Computed values

compound & case & functional & remark & result \\
\hline
hydroxylated α-Al$_2$O$_3$(0001) substrate with 5.1 × 10¹⁴ terminal and 5.1 × 10¹⁴ bridging OH groups per cm² & surface O atom (bonded to Al, and to Hf of the adsorbate; level with the adsorbate-free surface's top heavy atom) beside the adsorbed product of the step O-H* + Hf(NEtMe)4 → O-Hf(NEtMe)3* + HNEtMe, coverage 0.73 per nm² & r2SCAN+rVV10 & the product may have lower forms & bond length O-Al 1.68 Å; bond length O-Hf (to the adsorbate) 1.95 Å \\
amorphous In-Zn oxide (In:Zn = 5:1) & O atom (bonded to 4 In; 3.36 Å from the defect) at interstitial H (charge -1; as a hydroxyl; nearest metals In at 2.5 Å, In at 2.5 Å, In at 2.6 Å, In at 2.9 Å and In at 2.9 Å) & r²SCAN & not checked against measurements; a learned potential made the glass; the structure isn't a minimum in HSE06; it may ionize in a larger cell; metals trap two of the electrons, and in HSE06 such forms are almost never as stable as charge +1; includes a lasting rearrangement of the glass; without the cell's charged background, about 0.2 eV higher per unit of positive charge; with the core hole its sign may differ & initial-state O 1s binding-energy shift (relative to its element's mean in the defect-free film) 0.28 eV; initial-state O 1s binding-energy shift (relative to the same atom without the defect) 0.19 eV \\
amorphous In-Zn oxide (In:Zn = 2:1) & O atom (neighbours In at 2.11 Å (which has 5 O), In at 2.14 Å (5 O), In at 2.16 Å (6 O), Zn at 2.39 Å (5 O)), defect-free, quenched sample 7, 1 eV broadening, energy scale calibrated to ZnO's measured peak & r2SCAN with a full core hole & not checked against measurements; a learned potential made the glass & peak cross-section of the O K-edge absorption (1st of 3 peaks) 0.92 Mb; peak cross-section of the O K-edge absorption (2nd of 3 peaks) 0.88 Mb; peak cross-section of the O K-edge absorption (3rd of 3 peaks) 0.76 Mb \\
manganese interstitial in amorphous Si$_3$N$_4$ & charge 0, mean over cells' lowest sites & PBEsol on r2SCAN geometries & not checked against measurements; a learned potential made the glass; the guest binds to a flaw of the glass in some cells; this method may prefer other sites & solution energy (against bulk Mn) 0.90 eV; solution energy (against a free Mn atom) -3.65 eV \\